Simulation summary

1. near-interface V_O plus H for Al$_{2}$O$_{3}$ on Ga-terminated GaAs(001), 0.1 Å into the amorphous Al2O3 from interface 1, the upper cation-terminated (001) face of GaAs against Al2O3: hybrid DFT (HSE06) (remark: one site in one model; a metastable level; this method missed its lab check) E(0/-1) − E$_{V}$, with E$_{V}$ of GaAs 0.74 eV
2. Ga vacancy near the interface between HfO$_{2}$ and GaAs(110), depth 5.0 Å in GaAs from interface 2, the lower (110) GaAs face in contact with HfO$_{2}$, bonded to 4 As: TASK (remark: one site in one model; the defect moves or rebonds away from this site; the same calculation in HSE06 missed its lab check) E(+1/-2) − E$_{V}$, with E$_{V}$ of GaAs 0.31 eV
3. As vacancy near the interface of Al$_{0.25}$Ga$_{0.75}$As strained in-plane to the GaAs(001) lattice, 5.0 angstroms inside the Al$_{0.25}$Ga$_{0.75}$As from interface 1, at a site with 1 Al and 3 Ga bonds: TASK (remark: one site in one model; the defect moves or rebonds away from this site; includes a wider rearrangement of the stack; not converged with the cell's size; the same calculation in HSE06 missed its lab check) E(-1/-3) − E$_{V}$, with E$_{V}$ of GaAs 0.93 eV